DFT results

PBEsol+D3 run on Sr2SiGeH12 (R-3m, rhombohedral) (remark: doubtful: the cell and its end members may not have kept one structure) finished: mixing enthalpy with respect to R-3m SrGeH6 and R-3m SrSiH6 = 1.246 meV per atom
DFT-PBEsol run on D019 Co3Pt(0001) surface, 8.2 Å thick (remark: doubtful) finished: DOS near E_F (about ±0.2 eV) = 0.850 states/eV per atom, DOS spin polarization near E_F = -62.26 %
HSE06+D3(BJ) run on vanadium tin selenide VSn2Se6 (R-3, rhombohedral), 2D slab, 2L (remark: not the ground state; doubtful) finished: E_vac − E_F = 5.81 eV
HSE12s run on scandium rhodium copper boride Sc2Rh5CuB2 (P4/mbm, tetragonal), Cu-site Fe, 1 out of 4 finished: DOS near E_F (about ±0.4 eV) = 0.301 states/eV per atom, DOS spin polarization near E_F = 3.24 %, net magnetic moment of the simulation cell (spin only) = 6.176 μB, maximum spin magnetic moment on a single atom = 3.897 μB